{"compound": "wurtzite gallium(III) nitride", "system": "nearest-neighbor Ca_Ga–Va_N pair, charge +1, spin 1/2, about Cs symmetry, nucleus: Ga with 4 N at 1.93 to 1.99 Å, 3.04 Å from the atom with the most spin, mean of 2 alike", "method": "HSE06", "remark": "rough, as it's sensitive to the k-mesh; the isotropic part lacks core polarization", "⁶⁹Ga principal hyperfine coupling constant (smallest in magnitude) [MHz]": 27.7, "middle principal value of A(⁶⁹Ga) by magnitude [MHz]": 28.0, "principal value of A(⁶⁹Ga) with the greatest magnitude [MHz]": 33.0}
{"compound": "zinc-blende gallium(III) arsenide", "space_group": "F-43m", "system": "W_i center, charge +3, spin 3/2, about Td symmetry, nucleus: Ga with 4 As at 2.43 to 2.51 Å, 4.73 Å from the atom with the most spin, mean of 12 alike", "method": "HSE06", "remark": "the isotropic part lacks core polarization", "⁶⁹Ga principal hyperfine coupling constant (smallest in magnitude) [MHz]": 1.81, "middle principal value of A(⁶⁹Ga) by magnitude [MHz]": 1.86, "principal value of A(⁶⁹Ga) with the greatest magnitude [MHz]": 2.95}